Simulation summary

| Crystal | Space group | Functional | Energy of formation [eV per atom] |
|---|---|---|---|
| Cl2 Cr1 O2 Tl1 | Pmm2 | LDA | -1.28 |